Task: estimate the HSE06 result for a near-interface Si dangling bond with two Si and one Ge back-bonds in the HfO2/SiO2/Si-strained Si0.75Ge0.25(001) stack (0.4 Å into the Si0.75Ge0.25 from interface 1, the upper (001) face of Si0.75Ge0.25 against SiO2, total charge 0, reaction: Si• + HCl → Si-Cl + H) (remark: one path at one site in one model; the released atom ends up bonded, not free; an end point may not be fully relaxed; not checked against measurements).
Answer: ΔEIS vs. DB⁰ + HCl(g) -0.40 eV and energy at the top of the minimum-energy path relative to the unreacted neutral dangling bond and isolated HCl 0.88 eV